{"formula": "(100)-oriented orthorhombic B2 Li2 Na2 O5 surface", "sg": "Cmcm", "xc": "r2SCAN", "γ_surf [J m-2]": 0.67}
{"formula": "(011)-oriented orthorhombic Au1 K1 Rb1 Sb1 surface", "sg": "Pmmn", "xc": "r2SCAN+rVV10", "γ_surf [J m-2]": 0.38}
{"formula": "Bi8TiF6", "sg": "P4/nmm", "case": "(101) surface", "xc": "r2SCAN", "γ_surf [J m-2]": 0.12}
{"formula": "Rb2ZnSiTe4", "sg": "I-42m", "case": "(201) surface", "xc": "r2SCAN", "γ_surf [J m-2]": 0.26}
{"formula": "(110)-oriented cubic ordered ScCd0.5Zn0.5 surface", "sg": "Fm-3m", "xc": "r2SCAN", "γ_surf [J m-2]": 1.33}
{"formula": "(001)-oriented tetragonal Be4 Co1 Cu1 Fe2 surface", "sg": "P4/mmm", "xc": "r2SCAN", "γ_surf [J m-2]": 1.90}
{"formula": "(010)-oriented monoclinic Mg1 O3 Pt1 surface", "sg": "P21/c", "xc": "r2SCAN", "γ_surf [J m-2]": 1.85}
{"formula": "(331)-oriented cubic Co1 Nb1 Sn1 surface", "sg": "F-43m", "case": "no spin", "xc": "r2SCAN", "remark": "may be polar", "γ_surf [J m-2]": 2.37}
{"formula": "(11-21)-oriented hexagonal B1 Be1 Ta1 surface", "sg": "P-6m2", "xc": "r2SCAN", "γ_surf [J m-2]": 3.93}
{"formula": "Mg3As2I12", "sg": "P-3", "case": "(0001) surface", "xc": "r2SCAN", "γ_surf [J m-2]": 0.02}
{"formula": "(11-26)-oriented rhombohedral Pb1 Sc3 Te6 surface", "sg": "R-3", "xc": "r2SCAN", "γ_surf [J m-2]": 0.31}
{"formula": "hexagonal trifluorosulfonium tetrafluoroborate ((SF3)(BF4))", "sg": "P63mc", "case": "(0001)-oriented surface", "xc": "r2SCAN+rVV10", "γ_surf [J m-2]": 0.12}
{"formula": "(11-6)-oriented monoclinic Hf2 Nb9 Tc1 surface", "sg": "C2/m", "xc": "r2SCAN", "γ_surf [J m-2]": 2.21}
{"formula": "ScCuSi2As4", "sg": "I-4", "case": "(121) surface", "xc": "r2SCAN", "remark": "perhaps lowered by a distortion", "γ_surf [J m-2]": 0.71}
{"formula": "(010)-oriented orthorhombic Bi3 S6 Si1 surface", "sg": "Cmc21", "xc": "r2SCAN+rVV10", "γ_surf [J m-2]": 0.24}
{"formula": "(01-12)-oriented rhombohedral Co3 Pt1 Si4 surface", "sg": "R3", "case": "no spin", "xc": "r2SCAN", "γ_surf [J m-2]": 1.28}